DFT results

rev-vdW-DF2 gives Bi4Se4TeS (C2/m) a computed energy gap of 0.22 eV.
HSE06+D3 gives In2GaSe2S (P3m1, no. 156) (at 1.5 GPa) a ΔV/V_0 of -5.587 %.
DFT (PBEsol) predicts that KBaMo6Se6 (P-6, no. 174) (on the lattice of KBaMo6Te6) has a density of states N(E) averaged over approximately E_F ± 0.4 eV of 0.453 states/eV per atom.
PBEsol+SOC predicts that CoAu7Si2 (I4/mmm) has a magnetization M of 0.19 Bohr magnetons per atom.
MACE-MPA-0 (machine-learned potential) gives PbSnS3 (P4/mbm, no. 127) a stiffness matrix element C44 of 27.54 GPa and a polycrystalline Poisson's ratio ν (Hill average) of 0.369.
BEEF-vdW predicts that VSn2 (I4/mcm, no. 140) has a formation energy per atom of 0.00 eV atom⁻¹.
DFT (PBEsol) predicts that HfV2WO10 (P4, no. 75) (at 10 GPa) (remark: doubtful) has an electron effective mass m* of 1.38 m_0.
DFT (PBEsol) gives Hf3Nb4N7 (C2/m, no. 12) a lowest ω_opt(Γ) (< 0 if imaginary) of 80.45 cm^-1.
DFT (PBEsol) gives Fe3CoPt4Ni4 (Pmm2) (+1.8% shear strain between [001] and [100]) an average distance from each atom to its closest neighbor of 2.549 Å, a d_min(Pt–first shell) of 2.532 Å and a longest center-to-vertex distance in the Pt coordination polyhedron of 2.667 Å.
DFT (r2SCAN) predicts that Cs4KCuO2Te (P4/mmm, no. 123) has an average volume per atom of 36.2 Å3/atom.
MACE-MPA-0 (machine-learned potential) predicts that Cd2Hg3S4Se (Imm2) has a formation energy per atom of -0.34 eV atom⁻¹.
DFT (PBEsol) gives KIBr2 (R-3m, no. 166) an electron effective mass m* of 0.69 m_0.
rVV10 predicts that Hg4SnS4Te (R3m, no. 160) (remark: doubtful: it includes the strain energy of another functional's geometry) has a formation energy per atom of -0.13 eV atom⁻¹.
HSE06+D3(BJ) predicts that C23H12F3NO6Te4 (P-1, no. 2) (remark: doubtful: it includes the strain energy of another functional's geometry) has a formation energy per atom of -0.21 eV atom⁻¹.
HISS predicts that Ba6Bi3N2 (I4/mmm, no. 139) (+2% uniaxial strain along [110], other dimensions held) (remark: doubtful: it relaxed to a cell whose proportions differ from the given one's by over 8%) has a computed energy gap of 0.00 eV.
DFT (r2SCAN) gives CsKGe2Bi2 (P3m1) an average volume per atom of 36.5 Å3/atom.